Task: estimate the DD-PBE0 on HSE06 geometries result for a Zn-for-Si substitution (ZnSi) in 4H-silicon carbide (4H polytype, charge +1, spin 3/2, on the hexagonal site of Si, about C3v symmetry, nucleus: C with 4 Si at 1.88 to 1.89 Å, 2.95 Å from the atom with the most spin, mean of 3 alike).
Answer: isotropic ¹³C hyperfine coupling a 2.70 MHz, axial ¹³C hyperfine coupling b (A∥ = a + 2b) 1.73 MHz and net spin on the atom (in its Voronoi cell) 0.047 electrons

Task: estimate the r²SCAN on HSE06 geometries result for a vacancy of C next to interstitial H in C (space group Fd-3m) (charge -2, spin 1/2, about Cs symmetry, nucleus: C with 1 H at 1.10 Å and 3 C at 1.51 to 1.52 Å, 2.71 Å from the atom with the most spin) (remark: in a test radical the isotropic part was over 25% off the all-electron value).
Answer: isotropic ¹³C hyperfine coupling a -7.80 MHz and axial ¹³C hyperfine coupling b (A∥ = a + 2b) -0.61 MHz